Experiment gives Ni2Si (Pnma) a work function of 4.9 eV. According to GGA-PBEsol, the (100) surface of Ni2Si [Pnma] (7.4 Å film) has an electron work function of 4.75 eV.

According to GGA-PBEsol, a (110)-oriented surface of NiAg [Pm-3m] (thickness t = 8.5 Å) has an electron work function of 4.79 eV.

At the PBE+D3(BJ) level, a sheet of MoVS4 [Pmmn] (1 layer) shows an electron work function of 5.91 eV.

According to GGA-PBEsol, a (10-10)-oriented surface of Zr<sub>3</sub>Te<sub>2</sub>S [R32] (thickness t = 3.7 Å) has an electron work function of 4.18 eV.

According to rev-vdW-DF2, a 2D slab of WHfSe<sub>4</sub> [Cm] (1L) has an electron work function of 5.73 eV.

According to GGA-PBE, a (0001)-oriented surface of MoRu<sub>3</sub> [P6<sub>3</sub>/mmc] (thickness t = 6.4 Å) has an electron work function of 4.83 eV.

At the GGA-PBEsol level, a (11-20)-oriented surface of Co<sub>2</sub>NiSi<sub>6</sub> [P-3m1] (thickness t = 7.5 Å) shows an electron work function of 5.05 eV.

According to GGA-PBEsol, a (100)-oriented surface of Ti<sub>3</sub>Nb [I4/mmm] (thickness t = 7.8 Å) has an electron work function of 4.16 eV.

According to DFT-LDA, a (001)-oriented surface of pyrite-type CuS<sub>2</sub> (thickness t = 8.6 Å) has an electron work function of 5.23 eV.

According to GGA-PBEsol, a (0001)-oriented surface of LuAl<sub>3</sub> [P6<sub>3</sub>/mmc] (thickness t = 4.6 Å) has an electron work function of 3.61 eV.

According to r²SCAN, the (100) surface of CoNiAl2 [P21] (13.7 Å film) has an electron work function of 4.61 eV.

At the GGA-PBEsol level, a (0001)-oriented surface of Mn<sub>3</sub>Ir [P6<sub>3</sub>/mmc] (thickness t = 6.0 Å) (remark: doubtful) shows an electron work function of 5.14 eV.